Within r2SCAN+rVV10, KLi2AsSe4 (space group I-42m) is found to have a formation energy of -0.9 eV/atom.
Within DFT-r2SCAN, Bi6O8F (space group #148) is found to have an electrons per atom (filled shells, Bi 6s) of 1.8, a band centre from the Fermi level (filled shells, Bi 6s) of -11.37 eV, an electrons per atom (filled shells, Bi 6p) of 1.5, a band centre from the Fermi level (filled shells, Bi 6p) of -6.07 eV, an electrons per atom (filled shells, O 2p) of 4.7 and a band centre from the Fermi level (filled shells, O 2p) of -5.29 eV.
RaFeO2Br (space group Cmcm) was studied in r2SCAN+U shifted to the HSE06 gap, where its refractive index at long wavelengths equals 1.88, its electronic permittivity equals 3.55, its refractive index at 589 nm equals 1.95, its birefringence at long wavelengths equals 0.143, its birefringence at 589 nm equals 0.173 and its onset of direct absorption at 1 per μm equals 3.20 eV.
PdY6Se3S2 (space group #12) was studied in DFT-r2SCAN, where its formation energy equals -1.9 eV/atom.
Within DFT-r2SCAN, Pt2DyGe2 (space group #139) is found to have a volume of 18 Å³/atom.
Within DFT-r2SCAN, Y2MnNi3Ga4 (space group P-4m2) is found to have a resistivity times mean free path along worst axis of 55.4 ×10⁻¹⁶ Ω m².
BaAg2SiTe3Se (space group Cm) was studied in r2SCAN+rVV10, where its electrons per atom (filled shells, Ag 4d) equals 9.9, its band centre from the valence band top (filled shells, Ag 4d) equals -4.47 eV, its electrons per atom (filled shells, Ba 5p) equals 6.0, its band centre from the valence band top (filled shells, Ba 5p) equals -14.11 eV, its electrons per atom (filled shells, Si 3p) equals 2.4 and its electrons per atom (filled shells, Te 5s) equals 1.8.
Zn11CuSc (space group #12) was studied in DFT-r2SCAN, where its field gradient Vzz (Sc) equals -0.51 ×10²¹ V/m², its field gradient's asymmetry (Sc) equals 0.47, its quadrupole coupling size (Sc) equals 2.70 MHz, its highest NQR line (Sc) equals 0.564 MHz, its field gradient Vzz (Cu) equals -0.89 ×10²¹ V/m² and its field gradient's asymmetry (Cu) equals 0.18.
InSb2Se4Br (space group #12) was studied in r2SCAN+rVV10, where its electron effective mass equals 0.31 m_e.
Within DFT-r2SCAN, Bi2CoHf6 (space group #189) is found to have a resistivity times mean free path along worst axis of 65.3 ×10⁻¹⁶ Ω m².
Within DFT-r2SCAN, Ni2FeV (space group #123) is found to have a unscreened plasma energy of free electrons of 3.31 eV, a least unscreened plasma energy over polarisations of 3.16 eV, a lowest plasmon of 10.97 eV, a sunlight absorbed by an opaque piece of 36 %, a daylight through a 10 nm film of 9 % and a width of hyperbolic range of 0.00 eV.
Zn2(SeO3)F2 (space group Pnma) was studied in DFT-r2SCAN, where its mean Bader charge (Zn) equals 1.47 e, its mean Bader charge (Se) equals 2.12 e, its mean Bader charge (O) equals -1.16 e and its mean Bader charge (F) equals -0.79 e.
Within DFT-r2SCAN, Zn3CoSc (space group #2) is found to have a states at the Fermi level of 0.51 per eV per atom.
CrMg5Se6 (space group #12) was studied in DFT-r2SCAN, where its largest spin moment within a sphere equals 3.56 μB.
Within DFT-r2SCAN, Zn8PdY3 (space group #160) is found to have a unscreened plasma energy of free electrons of 3.51 eV, a least unscreened plasma energy over polarisations of 3.21 eV, a lowest plasmon of 13.38 eV, a plasmonic quality −ε1/ε2 at 633 nm of 0.32, a sunlight absorbed by an opaque piece of 38 % and a daylight through a 10 nm film of 27 %.
Within DFT-r2SCAN, AgBa3 (space group #71) is found to have a unscreened plasma energy of free electrons of 2.32 eV, a least unscreened plasma energy over polarisations of 1.66 eV, a lowest plasmon of 4.44 eV, a width of clear window above plasmon of 0.00 eV, a plasmonic quality −ε1/ε2 at 633 nm of 0.30 and a sunlight absorbed by an opaque piece of 48 %.
Within DFT-r2SCAN, AlPd6Ti (space group #123) is found to have a mean Bader basin volume (Ti) of 9.5 Å³, a mean Bader basin volume (Pd) of 16.6 Å³ and a mean Bader basin volume (Al) of 7.7 Å³.
Within DFT-r2SCAN, NiPS (space group #31) is found to have a unscreened plasma energy of free electrons of 3.44 eV, a least unscreened plasma energy over polarisations of 3.19 eV, a lowest plasmon of 22.14 eV, a sunlight absorbed by an opaque piece of 52 %, a daylight through a 10 nm film of 33 % and a width of hyperbolic range of 0.00 eV.
CuCaSbSe3 (space group #11) was studied in DFT-r2SCAN, where its calculated least direct gap slope with log volume equals -4.78 eV and its hydrostatic bulk modulus equals 44.0 GPa.
Within DFT-r2SCAN, Bi3ReO8 (space group I213) is found to have an electron density of states mass of 18 m_e, an effective density of conduction states at 300 K of 1.9e+21 per cm³, a distance to the next conduction band of 0.00 eV, a hole mass of 4.7 m_e, a hole density of states mass of 3.7 m_e and an effective density of valence states at 300 K of 1.8e+20 per cm³.
CuNi4Co (space group #123) was studied in DFT-r2SCAN, where its permittivity at 633 nm (ε1) equals -12 and its permittivity at 633 nm (ε2) equals 21.
C16H11CdIN2O (space group #2) was studied in r2SCAN+rVV10, where its calculated band gap equals 1.8 eV.
Within DFT-r2SCAN, FeNa2GeS4 (space group #82) is found to have a nearest neighbours (Ge–S) of 2.23 Å, a nearest neighbours (Fe–S) of 2.31 Å and a nearest neighbours (Na–S) of 2.75 Å.
Within DFT-r2SCAN, KSi2O3N (space group #182) is found to have a calculated least direct gap of 4.69 eV.